Computed values

the reaction CHCCHCHCHCHO* → CHCCHCCHCHO* + H* on Ru(0001) by harmonic transition-state theory on optB88-vdW//rev-vdW-DF2 (remark: the same calculation in rev-vdW-DF2 missed its lab check on barriers) → decadic logarithm of the forward rate coefficient in s⁻¹ at 200 °C 9.9, decadic logarithm of the forward rate coefficient in s⁻¹ at 300 °C 10.5, decadic logarithm of the forward rate coefficient in s⁻¹ at 400 °C 10.9, log10 of the site-normalized backward rate constant in s⁻¹ at unit coverages, 300 °C 7.3
bare Ti(0001) with adsorbed AlMe2Cl, intact molecule, surface coverage 0.84 nm^-2 by vdW-DF2 (remark: the same calculation in r2SCAN+rVV10 missed its lab check; at best metastable, as a reacted form is lower in r2SCAN+rVV10) → E_ad with ½ E([AlMe2Cl]2) as the gas-phase reference -0.38 eV
alpha-GaN, iron interstitial, charge +1, spin 3/2, about C3v symmetry, nucleus: Ga with 4 N at 1.94 to 1.95 Å, 3.83 Å from the atom with the most spin, mean of 3 alike by HSE → ⁶⁹Ga quadrupole coupling constant -3.84 MHz, EFG asymmetry (V_xx − V_yy)/V_zz 0.51, atomic spin population (Voronoi partitioning) 0.001 electrons, p contribution to the site's PAW-sphere spin magnetisation 0.001 electrons
amorphous In-Ga-Zn oxide (In:Ga:Zn = 1:4:1), Ga atom (neighbours O at 1.93, 1.97, 1.98, 2.02 and 2.34 Å; H at 1.62 Å; nearest metal Ga at 2.83 Å; 1.62 Å from the defect) at interstitial H (charge -1; as H on metal; nearest metals Ga at 1.6 Å, Ga at 2.2 Å, Ga at 3.2 Å, Ga at 3.3 Å and In at 3.4 Å) by LAK ΔSCF on r²SCAN geometries (remark: not checked against measurements; a learned potential made the glass; usually not the lowest form at this charge; includes a lasting rearrangement of the glass; without the cell's charged background, about 0.2 eV higher per unit of positive charge) → ΔBE(Ga 2p) relative to the Ga mean in the defect-free film -0.67 eV
a-SiO2 with 4.1 OH/nm², reaction O-SiMe2(NMe2)* + H2O → O-SiMe2(OH)* + HNMe2 (co-reactant's ligand exchange; following O-H* + SiMe2(NMe2)2 → O-SiMe2(NMe2)* + HNMe2; the grafted Si is bonded to one O of the surface), slab model with a 1.45 nm² lateral cell by r²SCAN+rVV10 (remark: one patch of a glass that a learned potential made) → zero-point energy correction to the adsorption energy before reaction 0.12 eV, difference in zero-point energy between the separated products and the separated reactants (products minus reactants) 0.16 eV
4H-CSi in No. 186, hydrogen interstitial neighboring chlorine replacing carbon, 4H polytype, charge +1, spin 1/2, on the quasi-cubic site of C, about C1 symmetry, nucleus: Si with 4 C at 1.88 to 1.89 Å, 4.88 Å from the atom with the most spin by HSE (remark: the isotropic part lacks core polarization) → eigenvalue of A(²⁹Si) closest to zero -32.0 MHz, median-magnitude eigenvalue of A(²⁹Si) -32.2 MHz, silicon-29 hyperfine interaction along the principal axis of strongest coupling -35.6 MHz
gaseous Rh(acac)(C4H6), name: (acetylacetonato)(butadiene)rhodium by B2GP-PLYP-D3(BJ)//ωB97X-D3(BJ) (remark: not checked against measurements) → vertical IE 7.65 eV, adiabatic ionization energy 7.47 eV, AEA 0.10 eV, vertical electron detachment energy of the anion 0.92 eV
amorphous InGaZnO4 (cooled at 270 K/ps), O atom (bonded to 2 In and 2 Ga; 3.20 Å from the defect) at interstitial H (charge -1; as H on metal; nearest metals In at 1.8 Å, In at 2.8 Å, Zn at 3.1 Å, Ga at 3.1 Å and Zn at 3.3 Å) by HSE06 on r²SCAN geometries (remark: such values missed their lab check; a learned potential made the glass; usually not the lowest form at this charge) → ¹⁷O quadrupolar coupling constant C_Q 3.45 MHz
the reaction cyclo[CH2CH2CH2CH2CH]* → cyclo[CH2CH2CH2CHCH]* + H* on Al-terminated Al3Ta(110) by optB88-vdW//rev-vdW-DF2 (remark: the same calculation in rev-vdW-DF2 missed its lab check) → transition-state energy relative to the adsorbed reactant 1.03 eV
monoclinic (P21/c) ZrO2 with La on 12.5% of the cation sites and compensating vacancies on 3.12% of the O sites, with the dopants filling adjacent cation planes in turn, normal to the polar phase's a axis, fully relaxed Zr28La4O62 supercell by HSE06 on r²SCAN+rVV10 geometries (remark: not checked against measurements; a more distorted form of the stress-free polar phase is lower) → top of the occupied states relative to that of the polar Pca2_1 phase, anion-aligned -0.13 eV, anion-aligned conduction band edge, with the polar Pca21 phase's conduction band edge as zero -0.43 eV
amorphous In-Ga-O with In:Ga = 1:1, In atom (neighbours O at 2.06, 2.07, 2.10 and 2.12 Å; nearest metal Ga at 3.18 Å; 2.13 Å from the defect) at an O vacancy (charge +1; the missing O was bonded to 2 In and 1 Ga; nearest metals Ga at 2.0 Å, In at 2.1 Å, In at 2.2 Å, Ga at 3.7 Å and In at 3.7 Å) by r²SCAN (remark: a learned potential made the glass; this form is never the stable one in HSE06) → integrated s spin density within the atom's PAW sphere 0.031 electrons, p spin population ρ_p inside the atom's PAW sphere 0.019 electrons, net spin of d character in the atom's projector augmented-wave sphere 0.009 electrons
CH3CH(CH3)OH* → CH3CH(CH3)O* + H* on Rh(111) precovered with 9.9 CO/nm², slab area 1.01 × 10⁻¹⁴ cm² per cell by RPBE//rev-vdW-DF2 (remark: the reactant is unbound in this method, so this means little) → transition-state energy relative to the adsorbed reactant 1.69 eV
Be + W system (two neutral atoms in free space), lowest electronic state found, head-on collision, vs. center-of-mass energy by scalar-relativistic LDA (remark: not checked against measurements; lacks spin-orbit coupling, which matters here) → minimum internuclear distance at a collision energy of 1 eV 1.624 Å, minimum internuclear distance at a collision energy of 3 eV 1.487 Å, minimum internuclear distance at a collision energy of 10 eV 1.261 Å, minimum internuclear distance at a collision energy of 30 eV 1.025 Å, minimum internuclear distance at a collision energy of 100 eV 0.786 Å
α-ThSi2-type Ge2La, r²SCAN geometry by r²SCAN + spin-orbit coupling → Fermi velocity averaged over the Fermi surface 6.91 ×10⁵ m/s
one NH3 molecule on free-standing monolayer h-BN with a triangular nine-atom hole (six B and three N) whose 9 rim atoms each carry one H, physisorbed by HSE06-D3(BJ) on r²SCAN+rVV10 geometries → theoretical Γ-point band gap (96-atom sheet supercell) 5.26 eV
F⁻-induced Si–H bond scission in the SiGe model cluster SiH(GeH3)F–H in water, explicit solvation by 3 further H2O, 1 mol dm⁻³ etchant, by an associative mechanism by ωB97M-V/SMD//B3LYP-D4 (remark: this method missed its lab check) → Gibbs energy of activation at 25 °C taken as the largest increase from the reactants or any preceding minimum 95.5 kJ/mol, base-10 logarithm of the per-bond Eyring rate in s⁻¹ at 25 °C and an etchant concentration of 1 mol L⁻¹ -3.9, log_10 of the per-bond second-order Eyring rate constant (M⁻¹ s⁻¹) at 25 °C in the dilute limit -3.8